DFT results

According to r²SCAN, a (10-11)-oriented rhombohedral CuGaSn surface in R-3m, rhombohedral (11.0 Å film) has a surface energy of 0.82 J/m².
According to HSE, tetragonal B2NP in P-4m2, tetragonal has a computed widest gap near the Fermi level of 1.976 eV and a computed gap between filled and empty levels of 1.976 eV.